Computed values

When O on As's site next to a vacancy of Ga in zinc-blende GaAs (space group F-43m) (charge 0, spin 1, about Cs symmetry, nucleus: As with 4 Ga at 2.45 to 2.48 Å, 4.11 Å from the atom with the most spin, mean of 2 alike) is calculated with DFT-HSE06, the quadrupole coupling eQVzz/h of ⁷⁵As is 16.8 MHz, the field-gradient asymmetry η is 0.35, the net spin on the atom (in its Voronoi cell) is 0.042 electrons, the net s spin on the atom (in its PAW sphere) is 0.001 electrons and the net p spin on the atom (in its PAW sphere) is 0.025 electrons.